[GGA-PBEsol] Hg5 Mg1 S6 in No. 21 (remark: doubtful): b = 17.53 Å
[GGA-PBEsol] In7 Te10 in No. 155, pressurized to 4.5 GPa: electron effective mass m* = 0.34 m_e
[HSE] Ag4 Ba3 Ca1 F4 Se2 Te2 in No. 107, under biaxial strain of +1.6% in the (001) plane: lattice constant a = 6.303 Å, lattice parameter c = 18.73 Å, ρ = 6.126 g/cm³, mean nearest-neighbour distance = 2.639 Å, distance from silver to the closest atom in its first coordination shell = 2.776 Å, d_max from Ag to its first coordination shell = 3.223 Å
[HSE] Np1 O5 S1, two-dimensional structure, isotropic in-plane strain of +2.4%: calculated electronic band gap = 2.97 eV
[GGA-PBEsol] Al5 Ga1 P4 Sb2 in No. 8, constrained to the GaAl5P4As2 lattice: electron effective mass m* = 0.34 m_e
[r²SCAN] Co2 Pt5 Sn1 in No. 139, constrained to the Ni5Co2Sn lattice: magnetic moment = 0.54 μB/atom
[vdW-DF-cx] Ag2 Co3 Cu1 in No. 12 (remark: doubtful: it includes the strain energy of another functional's geometry): heat of formation = 0.32 eV/atom
[HSE] B1 Pd6 Sc2 in No. 225: average volume per atom = 15.0 Å^3/atom
[BLYP] Co1 Ir3 Ru3 in No. 8, parallel (FM) spin order: magnetic moment = 0.26 μB/atom
[N12-SX] Al4 Cu1 O8 Zn1 in No. 216, pressurized to 8 GPa: calculated electronic band gap = 0.00 eV
[rev-vdW-DF2] Sr2CoO2Cl2 in I4/mmm: magnetic moment = 0.32 μB/atom
[r²SCAN] Au3 Cu1 Mn1 in No. 15: magnetic moment = 0.87 μB/atom
[rMS-RPBEl] SiSSe in P21/c, +2% uniaxial strain along [001], other dimensions held: electron effective mass m* = 0.81 m_e
[DFT-LDA] Cd1 Cl6 Cs1 In1 in No. 149 (remark: doubtful): reciprocal of the direction-averaged inverse hole effective mass = 5.804 m_e
[HSE06+D3(BJ)] AgH4C2N3Se2 in No. 14: calculated electronic band gap = 3.12 eV
[HISS] Ba1 N2 Zr1 in No. 166: average volume per atom = 15.6 Å^3/atom